compound & symmetry & case & functional & cell volume per atom [Å³ per atom] \\
\hline
Ga2Cu2ScY & P-3m1, no. 164 & at 6 GPa & DFT-LDA & 16.0 \\